Computed values

OFR2 gives a Bi dopant on a Te site (Bi_Te) (site 3 of 4) in Nb₂MoSe₂Te₄ in P3m1 (1 out of 16) (remark: doubtful: it includes the strain energy of another functional's geometry) a substitutional energy of 0.99 eV.

DFT-LDA gives an ordered Si₀.₅Sn₀.₅(101̄0) slab in P3̄m1 (14.7-Å-thick slab passivated with hydrogen) an electron affinity χ of 3.88 eV.

r2SCAN meta-GGA predicts that ordered Zn₀.₁₂₅Cd₀.₈₇₅S₀.₂₅Se₀.₅Te₀.₂₅ in Imm2 has an orientationally averaged effective hole mass (harmonic average) of 0.234 m0 and an excess enthalpy over a mechanical mixture of Amm2 Cd₄SSe₂Te and Amm2 Zn₄SSe₂Te of 22.82 meV/atom.

r2SCAN+rVV10 gives CaNi4O8 in R-3m a maximum spin magnetic moment on a single atom of 1.690 μB.

r2SCAN+rVV10 gives the (100) surface of FePtNi2 in I-4m2 (5.4 Å film) an average DOS within approximately ±0.2 eV of the Fermi level of 0.933 states/eV per atom, a degree of spin polarisation around EF of -69.79 % and a maximum spin magnetic moment on a single atom of 3.425 μB.

r2SCAN+D3(BJ) predicts that Eu3Bi2S4F4 in I4/mmm has an average DOS within approximately ±0.4 eV of the Fermi level of 1.226 states/eV per atom, a degree of spin polarisation around EF of 89.95 % and a maximum spin magnetic moment on a single atom of 6.705 μB.

DFT (PBEsol) predicts that a Be dopant on a Fe site (Be_Fe) in Heusler MnFe₂Si (6.25% Be-doped) has a cell parameter a of 5.515 Å, a ⟨dNN⟩ (dopant site, 8-fold coordination) of 2.362 Å and a relative change in mean atomic volume of -0.354 %.

rVV10 predicts that a sheet of AsP in R-3m (2 layers) has an ionization energy of 5.64 eV.

optB86b-vdW gives ThNAt in P4/nmm an orientationally averaged effective hole mass (harmonic average) of 0.414 m0.

DFT (PBEsol) gives the (001) facet of strontium monofluorophosphate (SrPO₃F) in P2₁/c (d_slab = 6.9 Å) an electron affinity χ of 1.88 eV.

r2SCAN+D3(BJ) predicts that HfSnS3Se in P-1 has a cell parameter a of 3.675 Å, a cell parameter along the b axis of 6.362 Å and a cell parameter along the c axis of 12.56 Å.

DFT (PBEsol) gives a neutral interstitial O atom (Oᵢ) in Cs₃IrF₆ in C2/m (30-atom supercell, elemental reference states) a ΔEf of -0.73 eV.

optPBE-vdW predicts that RuRh₅Pd₂ in I4/mmm has an average DOS within approximately ±0.4 eV of the Fermi level of 1.325 states/eV per atom.

DFT (PBEsol) predicts that TaNbMoCr in F-43m has an average DOS within approximately ±0.2 eV of the Fermi level of 0.751 states/eV per atom and an average Fermi velocity of 6.129 10⁵ m/s.

r2SCAN+rVV10 predicts that NiPdSi₂ in P4mm has a V/N of 12.7 Å3/atom.

PET-OMAD-S (machine-learned potential) predicts that a Cu dopant on an Ag site (Cu_Ag) in Ag₂V₃S₆Te in P6̄2m (1 out of 6) has a substitutional energy of 0.36 eV.